Simulation summary

formula; space group; case; functional; remark; result
monoclinic HfO2; #14; calcium substituting for hafnium paired with tungsten substituting for hafnium, charge +1, spin 1/2, about C1 symmetry, nucleus: Hf with 7 O at 2.05 to 2.26 Å, 3.78 Å from the atom with the most spin; PBEsol on HSE06 geometries; "this charge is never the stable one; the isotropic part lacks core polarization"; "¹⁷⁷Hf isotropic hyperfine parameter a_iso -4.31 MHz; ¹⁷⁷Hf dipolar HFC A_dip (A∥ = A_iso + 2A_dip) 0.02 MHz"
the aqueous equilibrium [La(H3SiO4)(H2O)7]²⁺ ⇌ [La(H3SiO4)(OH)(H2O)6]⁺ + H⁺; -; ligand, in any protonation state: silicate; PBE0-D3(BJ)/SMD//B3LYP-D4 with no outer waters and a literature proton hydration energy; "the same calculation in ωB97M-V/SMD missed its lab check; the method's mean absolute error on like measurements is 4.1 log units"; pK_a at 25 °C 11.6
TiTaN2; #141; fluorine trapped by the titanium vacancy, F next to 6 N, 2 Ta and 1 Ti, vacancy formation included, F from F2 gas, removed Ti referenced to the pure element; PBEsol on rescaled r2SCAN geometries; "not checked against measurements; the real crystal is probably full of vacancies, unlike this ideal one"; "heat of solution without zero-point correction 2.21 eV; solution energy including r2SCAN zero-point energy 2.25 eV"
amorphous InGaO_x (In/Ga = 1/1); -; O atom (bonded to 2 In and 2 Ga at 1.88 to 2.43 Å), quenched, defect-free, sample ID 6; r2SCAN with semicore states; "such values missed their lab check; a learned potential made the glass"; electric quadrupole coupling constant C_Q of the O-17 nucleus -3.86 MHz